Task: estimate the VASP (PBE, one k-point) result for Te impurity in Si (thickness 3 µm, doping 1.2e15 cm⁻³).
Answer: last level's depth under the conduction edge 0.382 eV and log10 of the dark current -16.7 A/cm²